DFT results

* C5H11Cl3GaN (P-1): r²SCAN+rVV10 C11 13.7 GPa, C12 5.1 GPa, C13 10.2 GPa, C22 20.6 GPa, C23 4.1 GPa, C33 17.4 GPa
* Sr6AuZn (I4/mmm): DFT-r2SCAN zz component of the Zn electric-field-gradient tensor in its principal axis system -0.29 ×10²¹ V/m², asymmetry parameter η of the Zn EFG tensor 0.00, Zn quadrupolar coupling magnitude 0.860 MHz, highest pure quadrupole resonance frequency of zinc 0.258 MHz
* Tl2OsBr4Cl2 (C2/m): r²SCAN+rVV10 largest sphere-integrated spin magnetic moment 1.13 μ_B
* Tb2Pd2Sn (P4/mbm): DFT-r2SCAN unscreened intraband plasma energy 4.21 eV, minimum unscreened plasma energy over polarizations 3.57 eV, lowest-energy plasmon 12.70 eV, solar absorptivity of the opaque material 43 %, T_lum (film thickness 10 nm) 29 %, bandwidth of hyperbolic dispersion 0.00 eV
* Mn (P4_132): DFT-r2SCAN ε″ (interband, 3 eV) 15, ε″ (interband, 5 eV) 9.0
* WMnP2 (P6_3/mmc): DFT-r2SCAN C11 254 GPa, C12 52.3 GPa, C13 111 GPa, C33 325 GPa, C44 172 GPa
* Y2In3Sn3 (Pmmm): DFT-r2SCAN mean imaginary part of the interband dielectric function from 800 to 2500 nm 47
* Cs2CuBrCl3 (I4mm): r²SCAN+rVV10 ΔEf -1.62 eV atom⁻¹